We ran r²SCAN on InAg7Sr2 (P-4m2) and found that its volume is 23.7 Å³ per atom.